Q: What does r²SCAN give for the (001) face of Au2Ga5 [C2/c] (7.4 Å slab)?
A: The workfunction is 4.36 eV.

Task: estimate the rVV10 result for a sheet of HfZrVS6 [P312] (1 layer).
Answer: workfunction 6.08 eV

Q: What does AM05 give for a (110) film of Zr2AsN (about 8 Å thick ({100} on the underlying cubic axes))?
A: The workfunction is 3.35 eV.

Task: estimate the vdW-DF3-opt1 result for the (110) face of MoRu2Al [P4/mmm] (6.3 Å slab).
Answer: workfunction 4.96 eV

Task: estimate the LDA result for the (100) face of TiNiGe2 [P4/nmm] (5.5 Å slab).
Answer: workfunction 4.75 eV

Task: estimate the r²SCAN result for the (101) face of CaY5Ru4 [P4/mmm] (10.0 Å slab).
Answer: workfunction 3.28 eV

Q: What does HSE give for the (010) face of TiWNi2Si2 [P2_1/m] (9.0 Å slab)?
A: The workfunction is 4.69 eV.

Task: estimate the GGA-PBEsol result for the (010) surface of Ba2Cu2BiS5 [C2/m] (4.0 Å film).
Answer: workfunction 4.33 eV

Q: What does HSE03 give for the (11-20) face of YPd2Sb [P6_3/mmc] (11.3 Å slab)?
A: The workfunction is 4.06 eV.

Task: estimate the r²SCAN+rVV10 result for the (11-20) face of SrLaTeSe [R3m] (8.8 Å slab).
Answer: workfunction 2.53 eV

Q: What does HSE give for the (100) face of Pd4AuSn [C2/m] (12.5 Å slab)?
A: The workfunction is 4.39 eV.

Task: estimate the GGA-PBEsol result for the (110) face of Cs2TaBr2I4 [C2/m] (12.9 Å slab).
Answer: workfunction 3.77 eV

Q: What does r²SCAN give for the (0001) face of TaNi3 [P6_3/mmc] (8.5 Å slab)?
A: The workfunction is 4.95 eV.

Task: estimate the PBEsol+SOC result for the (001) face of Pu2Pt [Pnma] (4.6 Å slab).
Answer: workfunction 2.77 eV

Task: estimate the r²SCAN+D3(BJ)+SOC result for the (100) face of BaCaSb [P4/nmm] (4.9 Å slab).
Answer: workfunction 2.45 eV

Q: What does HSE give for the (001) face of Ni2Al5 [C2/c] (6.6 Å slab)?
A: The workfunction is 4.42 eV.

Q: What does HSE give for the (001) face of Ir2NiO6 [P4_2/mnm] (18.5 Å slab) (remark: doubtful)?
A: The workfunction is 5.39 eV.

Task: estimate the HSE12s result for a thin film exposing the (0001) face of Sc3Zr (approximately 8 Å thick, with Y on the outermost Sc sites).
Answer: workfunction 3.81 eV

Task: estimate the HSE result for the (100) surface of NbNi8 [I4/mmm] (3.7 Å film) (remark: doubtful).
Answer: workfunction 4.42 eV

Q: What does LDA give for the (010) face of TiAl2 [Pmmn] (7.5 Å slab)?
A: The workfunction is 3.77 eV.

Task: estimate the HSE result for the (110) face of Hf3Zr2N4 [C2/m] (6.0 Å slab).
Answer: workfunction 3.45 eV

Task: estimate the optB86b-vdW result for the (110) face of MnCu2Al Heusler alloy [Fm-3m] (8.3 Å slab).
Answer: workfunction 4.69 eV

Task: estimate the HSE result for the (0001) face of MnNi3 [R-3m] (4.0 Å slab) (remark: doubtful).
Answer: workfunction 4.13 eV

Q: What does GGA-PBEsol give for the (100) face of Mg2Sn5 [P4/mbm] (15.6 Å slab)?
A: The workfunction is 3.90 eV.